Simulation summary

When YSc3Pd8Sn4 (space group R-3m) is calculated with r²SCAN, the Fermi-level DOS including spin-orbit effects is 0.42 per eV per atom.
We ran r²SCAN+rVV10 on Y5Bi3 (space group P6_3/mcm) and found that its formation energy per atom is -0.9 eV atom⁻¹.